Compound, Method, Remark, Result
interstitially incorporated N2 molecule in amorphous InGaZnO4 prepared by melt quenching at 3 K/ps, HISS, a learned potential made the glass; not checked against measurements; a lower hop is often missed; one hop doesn't show how mobile it is, std. dev. among sites neighboring voids of the lowest single-hop E_a for N2 migration (charge 0) 0.75 eV
an interstitial O2 molecule in amorphous In-Ga-Zn oxide (In:Ga:Zn = 2:1:1), HSE06 (relaxed in HSE06), a learned potential made the glass; not checked against measurements; only 4 of 8 sites gave a value; it may sooner change its charge at most sites; a lower hop is often missed; one hop doesn't show how mobile it is; the sites that gave a value needn't be typical, std. dev. among sites neighboring voids of the lowest single-hop E_a for O2 migration (charge 0) 0.90 eV
(O2)_i in amorphous In–Ga–Zn–O (In:Ga:Zn = 3:2:1), DD-PBE0, a learned potential made the glass; not checked against measurements; it may sooner change its charge at most sites; a lower hop is often missed; one hop doesn't show how mobile it is; the sites that gave a value needn't be typical, std. dev. among sites neighboring voids of the lowest single-hop E_a for O2 migration (charge 0) 0.31 eV